Simulation summary

Q: What does r2SCAN give for monoclinic AgSbSe (C2/m)?
A: The mean distance from the Se site to its 5 nearest neighbours is 2.833 Å.